Task: estimate the optB86b-vdW result for Ti3TaCo12 [R-3m] (remark: doubtful: it includes the strain energy of another functional's geometry).
Answer: formation energy -0.3 eV/atom

Q: What does DFT (PBEsol) give for Cu3PAs [P-6m2] (at 8 GPa)?
A: The change in volume is -6.689 %.